Simulation summary

When tetragonal Sr₂Pt₄AlGe₃ (No. 115) is calculated with r2SCAN, the ωp is 4.41 eV, the root mean square (RMS) electron velocity on the Fermi surface is 5.40 ×10⁵ m/s, the ρ0λ product is 14.2 ×10⁻¹⁶ Ω m², the lowest free-carrier plasma energy is 2.48 eV, the maximum plasma frequency is 5.11 eV and the ρλ product along the best axis is 10.6 ×10⁻¹⁶ Ω m².
When tetragonal Hf₃TcRu₂ (No. 123) is calculated with r2SCAN, the wavelength at the reflectance minimum is 400 nm and the dip reflectance is 48 %.
When triclinic Ca₁₀InNb₅O₂₄ (No. 1) is calculated with r2SCAN, the minimum niobium–oxygen bond distance d_min is 1.88 Å, the minimum indium–oxygen bond distance d_min is 2.16 Å and the minimum calcium–oxygen bond distance d_min is 2.25 Å.
When tetragonal Li₃AgAt₄ (No. 121) is calculated with r2SCAN, the r²SCAN bandgap excluding SOC is 2.86 eV.
We ran r2SCAN on orthorhombic CuMnTiS₄ (No. 74) and found that its mean Bader effective charge QB of Cu is 0.63 e, its mean Bader effective charge QB of Mn is 1.33 e, its mean Bader effective charge QB of Ti is 1.84 e and its mean Bader effective charge QB of S is -0.95 e.
When orthorhombic Sr₃Pt₂Zn₉ (No. 71) is calculated with r2SCAN, the unscreened free-electron (Drude) plasma energy is 4.19 eV, the smallest principal value of unscreened ħω_p is 3.48 eV, the energy of the lowest-lying plasmon is 11.68 eV, the plasmonic figure of merit −ε′/ε″ at 633 nm is 0.82, the αs (opaque sample) is 30 % and the T_vis of a 10 nm film is 33 %.
When orthorhombic CeNi₂Al₅ (No. 71) is calculated with r2SCAN, the Ce 5d partial density of states at the Fermi level per eV per Ce atom is 0.45, the Ce 4f partial density of states at the Fermi level per eV per Ce atom is 0.68, the Ni 3d partial density of states at the Fermi level per eV per Ni atom is 0.30 and the Al 3p partial density of states at the Fermi level per eV per Al atom is 0.19.
We ran r2SCAN+rVV10 on monoclinic La₄B₄Br₅ (No. 12) and found that its wavelength at the reflectance minimum is 430 nm and its dip reflectance is 16 %.